Calculated properties

* Ag6PbO5 (space group I4mm, no. 107): MACE-MPA-0 (machine-learned potential) ΔEf -0.30 eV atom⁻¹